According to r2SCAN+U, CoSb2O6 (P-31m) has a density of 6.32 g/cm³ and an energy above competing phases of 82 meV/atom.
According to r2SCAN meta-GGA, tetragonal BaCo2S2 (I4/mmm, tetragonal) has a density of 5.82 g/cm³, an energy above competing phases of 211 meV/atom, a cohesive energy of 4.44 eV/atom and a states at Fermi level of 0.59 per eV per atom.
At the DFT (PBE) level, orthorhombic Cu2ZnSiS4 (Pmn21, orthorhombic) shows a density of 3.94 g/cm³ and a cohesive energy of 3.68 eV/atom. Experiment gives it a density of 3.94 g/cm³ (orthorhombic wurtz-stannite, observed).
At the r2SCAN+rVV10 level, rhombohedral Hf2IrTe2 (R-3m, rhombohedral) shows a density of 10.44 g/cm³, an energy above competing phases of 297 meV/atom, a cohesive energy of 5.90 eV/atom and a states at Fermi level of 0.30 per eV per atom.
At the r2SCAN+U+rVV10 level, orthorhombic KFeCl3 (Pnma, orthorhombic) shows a density of 2.89 g/cm³ and an energy above competing phases of -33 meV/atom.
At the r2SCAN meta-GGA level, tetragonal EuIr4In2Ge4 (I-42m, tetragonal) shows a density of 11.40 g/cm³, an energy above competing phases of -44 meV/atom and a cohesive energy of 5.20 eV/atom.
According to r2SCAN meta-GGA, cubic RbWO3 (Pm-3m, cubic) has a density of 8.44 g/cm³, an energy above competing phases of 83 meV/atom, a cohesive energy of 5.67 eV/atom and a states at Fermi level of 0.20 per eV per atom.
According to r2SCAN+rVV10, orthorhombic BaSi2 (Pnma) has a density of 3.70 g/cm³, an energy above competing phases of -19 meV/atom and a cohesive energy of 4.42 eV/atom. Measurements on BaSi2 (Pnma) find a density of 3.54 g/cm³ (orthorhombic BaSi2 type).